Calculated properties

lithium tantalate (LiTaO3) in R-3c, +4.5% shear, axes [0001] and [1-100] | GW (G₀W₀@PBE) | calculated lowest direct band-gap energy E_dir: 4.627 eV; vs experiment: unstrained LiTaO3 (R3c): smallest direct gap 4.9 eV (298 K)
Nb2MnIr2NiAl2 in P-4m2 | r2SCAN | enthalpy of formation: -0.57 eV atom⁻¹
C6H4BCl3N2Se in C2/m, at 4.5 GPa | r2SCAN+D3(BJ) | calculated lowest direct band-gap energy E_dir: 1.423 eV
Co8PtIr in P3m1 | mTASK | electronic DOS in a window of about ±0.2 eV centered on the Fermi energy: 0.684 states/eV per atom | spin polarisation near the Fermi level: -56.04 % | highest spin moment of any atom: 2.043 μ_B
Ga3InN2As2 in Pm | r2SCAN | electronic DOS in a window of about ±0.2 eV centered on the Fermi energy: 0.069 states/eV per atom
RuO4 in C2/c, +1% biaxial strain in the (001) plane | r2SCAN+D3(BJ) | strain-induced change in total energy: -0.004 meV/atom | half-trace of the in-plane stress tensor (compression negative): 0.316 GPa
vanadium diboride (VB2) in R-3m, constrained to the CrB2 lattice | PBEsol | electronic DOS in a window of about ±0.2 eV centered on the Fermi energy: 0.166 states/eV per atom
VB2F8 in C2/m | LDA | highest spin moment of any atom: 2.799 μ_B
PbZnTe2 in R3m, -2% isotropic strain within the (0001) plane | HSE06+D3 | lattice constant a: 4.263 Å | c-axis length: 26.18 Å | ρ_calc: 6.381 g/cc | avg. NN distance rNN: 2.747 Å | shortest Zn–neighbor distance in the first coordination shell: 2.553 Å | longest Zn–X distance (X = first-shell neighbor): 2.924 Å
Ba2LaCoO6 in Fm-3m, +1% isotropic strain within the (001) plane | r2SCAN (remark: doubtful) | electronic DOS in a window of about ±0.2 eV centered on the Fermi energy: 0.545 states/eV per atom | strain-induced change in total energy: 2.330 meV/atom
BaMn3O4 in Cmmm | PET-OMat-S (machine-learned potential) (remark: without LO-TO splitting) | highest optical phonon frequency at Γ: 532 cm⁻¹
Hf3Ni4Ge4 in Immm | rSCAN (remark: doubtful: it includes the strain energy of another functional's geometry) | enthalpy of formation: -0.70 eV atom⁻¹
CaGeSe2 in Fd-3m | LDA | cell volume per atom: 23.0 Å³/atom
Al4GaN4As in I-4m2, uniaxial [001] strain of +1.5% | HSE06 | electronic DOS in a window of about ±0.2 eV centered on the Fermi energy: 0.079 states/eV per atom
Mg2Zn5S4Se3 in R3m | PET-MAD-S 1.6 (machine-learned potential) | GH: 27.17 GPa | Young's modulus (Voigt–Reuss–Hill average): 71.28 GPa | C11: 107.0 GPa | C12: 43.20 GPa | C13: 37.22 GPa | C33: 118.8 GPa
Ag4Au5Cu in P2/m | PET-OMat-S (machine-learned potential) | cell volume per atom: 17.3 Å³/atom
Sn5SiN8 in R-3m | GLLB-SC | directional harmonic mean hole mass ⟨1/mh*⟩⁻¹: 0.989 m_e
Co2NiCu2 in C2/m | PBEsol | shortest Co–neighbor distance in the first coordination shell: 2.358 Å | longest Co–X distance (X = first-shell neighbor): 2.537 Å
SnPbSi4CGe5 in R3, +2.4% isotropic strain within the (0001) plane | PET-MAD-S 1.6 (machine-learned potential) | cell volume per atom: 22.2 Å³/atom
Pb4SnSe2Te3 in R-3m | PET-OMat-S (machine-learned potential) | cell volume per atom: 32.7 Å³/atom
YScTl2Se4 in P1 | PBEsol | directional harmonic mean hole mass ⟨1/mh*⟩⁻¹: 0.218 m_e | energy per atom referenced to the P2/m atomic arrangement: -2.424 meV/atom
C9H7As3 in P-1, pressurized to 1 GPa | r2SCAN+D3(BJ) | lattice constant a: 3.938 Å | unit-cell edge length b: 9.419 Å | c-axis length: 13.18 Å | ρ_calc: 2.391 g/cc | avg. NN distance rNN: 1.254 Å | shortest H–neighbor distance in the first coordination shell: 1.080 Å
RuCuF6 in P-31c | SevenNet-0 (machine-learned potential) | enthalpy of formation: -1.61 eV atom⁻¹
Pt10CoNi in P2/m | PBEsol (remark: not the ground state) | net magnetic moment μ: 0.31 μB/atom
Sc4SbTe4 in C2/m, +2% uniaxial strain along [001], other dimensions held | PET-OMAD-S (machine-learned potential) | strain-induced change in total energy: 2.207 meV/atom | uniaxial stress (tension positive): 1.349 GPa
SrPdFeP2 in F222 | PBEsol | cell volume per atom: 17.7 Å³/atom
Ga4AlInN6 in Cmmm, uniaxial [001] strain of +0.8% | PBEsol (remark: doubtful: the gap is so narrow that the bands may be crossed or inverted) | calculated lowest direct band-gap energy E_dir: 1.377 eV
YbBiO4 in I41/amd, constrained to the YbVO4 lattice | DD-r2SCANH (remark: 4f levels left out) | calculated electronic band gap: 3.10 eV
TaNiGa2 in P4/mmm | PBEsol | cell volume per atom: 14.2 Å³/atom
Ga5N2PAs2 in Imm2 | SCAN+rVV10 | electronic DOS in a window of about ±0.2 eV centered on the Fermi energy: 0.012 states/eV per atom
strontium nitride (Sr3N2) in P-3m1 | PET-OMat-S (machine-learned potential) | enthalpy of formation: -0.52 eV atom⁻¹; vs experiment: Sr3N2 (phase not stated): formation enthalpy -93.4 kcal/mol (298 K)
Co4Ni3 in I4/mmm | LDA (remark: doubtful: it includes the strain energy of another functional's geometry) | enthalpy of formation: 0.03 eV atom⁻¹